DFT results

| Crystal | Symmetry | Case | Functional | Formation energy [eV per atom] |
|---|---|---|---|---|
| RhZn3As3 | P1 | - | r2SCAN+rVV10 | -0.27 |
| hexagonal Ni2ZrGe | P6_3/mmc | - | DFT-r2SCAN | -0.64 |
| monoclinic Nb3Mo2C | C2/m | - | DFT-r2SCAN | -0.32 |
| monoclinic GeNbO4 | P2_1/c | - | DFT-r2SCAN | -2.28 |
| Be3Bi2P4 | P-1 | - | r2SCAN+rVV10 | -0.23 |
| tetragonal CoSbF6 | P4/mmm | - | r2SCAN+U+rVV10 | -2.12 |
| orthorhombic Ni3InP5 | Pmn2_1 | - | r2SCAN+rVV10 | -0.41 |
| tetragonal MnInSi | P4/nmm | - | DFT-r2SCAN | -0.06 |
| monoclinic Cu2PdGeO5 | P2/m | - | DFT-r2SCAN | -0.97 |
| tetragonal Ga4GeSb2Se | I-42m | - | r2SCAN+rVV10 | -0.25 |
| orthorhombic TiRuO4 | Cmmm | - | DFT-r2SCAN | -2.20 |
| ErFeZn2 | C2 | - | DFT-r2SCAN | -0.25 |
| tetragonal Mg3InN3 | P4_1 | - | DFT-r2SCAN | -0.67 |
| monoclinic Ir2VO7 | P2_1/c | - | r2SCAN+rVV10 | -1.43 |
| tetragonal Ba8Sc2Cr4Hf5V2As2O20 | P4/mmm | - | DFT-r2SCAN | -2.92 |
| monoclinic TbTm4OsTe4 | Cm | - | r2SCAN+rVV10 | -1.25 |
| monoclinic Y2ScNi2Bi5 | C2/m | - | r2SCAN+rVV10 | -0.65 |
| rhombohedral Hf2Mn3Al | R-3m | - | DFT-r2SCAN | -0.28 |
| trigonal K2ZrCl3F3 | P-3 | - | DFT-r2SCAN | -2.96 |
| BaInAlSi | P1 | - | DFT-r2SCAN | -0.40 |
| BaYNiO4 | Pnma | - | DFT-HSE06 | -2.51 |
| tetragonal URuIr2 | P4/mmm | - | DFT-r2SCAN | -0.63 |
| HfIn | Pbcm | no spin | DFT-r2SCAN | -0.23 |
| monoclinic CoSc2VN4 | P2_1/c | - | r2SCAN+rVV10 | -1.41 |